Q: What does DD-r2SCAN give for the (Mg(Hf) + V(O)) complex in monoclinic HfO2 in P2_1/c (O sublattice position coordinated by 3 Hf atoms, mean separation 2.08 Å, total spin magnetization 0 μB (charge state +2), 1 μB (charge state +1)) (remark: one charge is never the lowest (negative U); the carrier changes its orbital on the way; one vibration describes it poorly; the host also self-traps holes; from an extrapolated curve; such barriers missed their lab check, and real ones can be far lower)?
A: The hole capture barrier from Marcus theory (initial charge state +1) is 0.32 eV.

Q: What does HISS give for an Os(Ti) center in tetragonal SrTiO3 in I4/mcm (total magnetic moment 3 μB for q = +1 and 2 μB for q = 0) (remark: depends on the cell's size; may include a distortion of the host itself; such barriers missed their lab check, and real ones can be far lower)?
A: The ΔEb for e⁻ capture (Marcus), initial charge state +1 is 0.00 eV, the classical barrier to hole trapping by the defect in charge state 0, from configuration-coordinate curves is 1.19 eV and the hole capture barrier from Marcus theory (initial charge state 0) is 1.10 eV.

Q: What does DD-r2SCAN give for the (C(O) + V(O)) complex in quartz (SiO2) in P3_221 (M_tot = 1 μ_B at q = +3, M_tot = 0 μ_B at q = +2, metastable state at q = +2) (remark: one charge is never the lowest (negative U); a lower electronic state was found; the pair isn't bound at some charges; an unsure charge correction; one vibration describes it poorly; such barriers missed their lab check, and real ones can be far lower)?
A: The ΔEb for e⁻ capture (Marcus), initial charge state +3 is 1.87 eV, the classical barrier to hole trapping by the defect in charge state +2, from configuration-coordinate curves is 1.30 eV and the hole capture barrier from Marcus theory (initial charge state +2) is 0.26 eV.

Task: estimate the r2SCAN result for a Ni(Y) center in cubic Y2O3 (6-fold O-coordinated Y site, mean distance 2.28 Å, total magnetic moment 1 μB for q = -2 and 0 μB for q = -3, metastable configuration for q = -2) (remark: it has rearranged away from the named sites; the host also self-traps holes; such barriers missed their lab check, and real ones can be far lower).
Answer: hole capture barrier from Marcus theory (initial charge state -3) 1.82 eV